Computed values

PBEsol+D3 run on Cu2HgSiS2Se2 (Fmm2) finished: computed smallest direct gap = 0.587 eV
r²SCAN+D3(BJ) run on Mo2W2S7Te (P3m1) finished: computed smallest direct gap = 1.098 eV
GGA-PBEsol run on CsAuHgSe2 (Cmme), constrained to the CsAuHgS2 lattice finished: computed smallest direct gap = 1.215 eV
HSE run on kesterite-type Cu2HgSnSe4 finished: computed smallest direct gap = 0.428 eV, hole mass (harmonic mean over directions) = 0.137 m_e; vs lab value: Cu2HgSnSe4 (stannite, I-42m): band gap = 0.17 eV (300 K, direct)